Simulation summary

According to DFT-LDA, AlVC2 (P63mc) has a theoretical widest gap near the Fermi level of 0.572 eV and a theoretical gap between filled and empty levels of 0.572 eV. At the DFT (PBEsol) level, SnSi5GeC5 (Pm) shows a bulk modulus of 161 GPa. According to hybrid DFT (HSE06), Pb_Sb (site 2 of 2) in a sheet of GeSb2Te4 (dopant: Pb, 12.5%) (remark: doubtful) has a work function of 5.0 eV. According to LAK, a (101) slab of ordered Na2S0.5Se0.5 (P4/mmm, tetragonal) (thickness t = 15.3 Å) (remark: doubtful: it includes the strain energy of another functional's geometry) has a surface energy of 0.3 J/m2. According to SevenNet-0 (machine-learned potential), a (11-20) slab of TiS (P-6m2, hexagonal) (thickness t = 11.4 Å) has a surface energy of 1.0 J/m2. At the MS2 level, ScGe2SbTe5 (P3m1, trigonal) (remark: doubtful: it includes the strain energy of another functional's geometry) shows a formation energy of -0.4 eV/atom. At the DFT (PBEsol) level, In_Si in ZnCdSiO4 (I2_12_12_1, orthorhombic) (1/4 substitution) shows a substitution energy of 6.9 eV. According to HSEsol, a (11-20) slab of Al2InSb3 (P3m1, trigonal) (thickness t = 6.6 Å) has an ionization potential of 5.3 eV. At the SevenNet-l3i5+D3(BJ) (machine-learned potential) level, Cl_S in GaInSSe (Cm, monoclinic) (1/9 substitution) (remark: doubtful: it relaxed to a cell whose proportions differ from the given one's by over 8%) shows a substitution energy of -0.4 eV. According to PBE+D3(BJ), MoWS2Te2 (Pmn2_1, orthorhombic) has a lattice constant a of 3.273 Å, a lattice constant b of 5.960 Å and a lattice constant c of 13.73 Å. According to DFT-LDA, anti-CdI2-type Ti2O (remark: doubtful: it includes the strain energy of another functional's geometry) has a formation energy of -2.1 eV/atom. According to PBEsol+D3(BJ), GaIn2N3 (P3m1, trigonal) has a theoretical gap between filled and empty levels of 0.046 eV. According to DFT (PBE), Ga5AlP6 (P31m, trigonal) has a density of 3.722 g/cm³, a mean distance to the nearest neighbour of 2.381 Å, a lattice constant a of 6.725 Å, a lattice constant c of 6.394 Å, a mean distance from Ga to its 4 nearest neighbours of 2.385 Å and a mean distance from Al to its 4 nearest neighbours of 2.381 Å. According to DFT (r2SCAN), O_N in ZrHfN (Pmn2_1, orthorhombic) (1/8 substitution) has a density of states within about 0.4 eV of the Fermi level of 0.408 states/eV per atom. At the DFT (PBEsol) level, a (001) slab of TiLiO2 (I4_1/amd, tetragonal) (thickness t = 8.4 Å) shows a work function of 2.4 eV. At the DFT (r2SCAN) level, Pt_Au in Al3AuLa (I4mm, tetragonal) (1/5 substitution) shows a lattice constant a of 4.363 Å, a lattice constant c of 10.88 Å, a mean distance from the doped site to its 5 nearest neighbours of 2.479 Å and a change in volume per atom of -0.395 %.